DFT results

| compound | symmetry | case | method | remark | Δγ per 1% of sites (dilute random solution estimate) [mJ/m²] |
|---|---|---|---|---|---|
| Ir | Fm$\bar{3}$m | scandium on an iridium site at a coherent twin boundary (CTB) on (111) | r²SCAN | this method missed its lab check; the reference site may not be converged | -10.3 |
| Rh | Fm$\bar{3}$m | lanthanum on a rhodium site at a coherent twin boundary (CTB) on (111) | r²SCAN | this method missed its lab check | -8.6 |
| Ag | Fm$\bar{3}$m | Sb substituting for Ag at an intrinsic stacking fault (ISF) on (111) | r2SCAN (VASP) | this method missed its lab check | -3.1 |
| Au | Fm$\bar{3}$m | antimony on a gold site at a coherent twin boundary (CTB) on (111) | r2SCAN (VASP) | this method missed its lab check | -1.7 |
| Ru | P6$_3$/mmc | Zr_Ru at the (0001) I1 stacking fault | r²SCAN | this method missed its lab check | -17.3 |
| Cu | Fm-3m | Si on Cu's site at the extrinsic stacking fault on (111) | r²SCAN | this method missed its lab check | -10.5 |